First-principles data

* a-InGaZnO4 (low density, 5.24 g/cc), O atom (bonded to 2 In and 1 Zn; 3.81 Å from the defect) at an O vacancy holding one H (charge -1; as H on metal; the missing O was bonded to 2 In, 1 Ga and 1 Zn; nearest metals Zn at 1.8 Å, Ga at 1.9 Å, In at 2.0 Å, In at 2.6 Å and In at 3.8 Å): r²SCAN (remark: not checked against measurements; a learned potential made the glass; it may ionize in a larger cell; metals trap two of the electrons, and in HSE06 such forms are almost never as stable as charge +1; without the cell's charged background, about 0.2 eV higher per unit of positive charge; with the core hole its sign may differ) initial-state O 1s core-level shift (CLS) from the mean O binding energy in the defect-free film -0.15 eV, initial-state O 1s core-level binding energy shift relative to the same atom in the defect-free structure 0.05 eV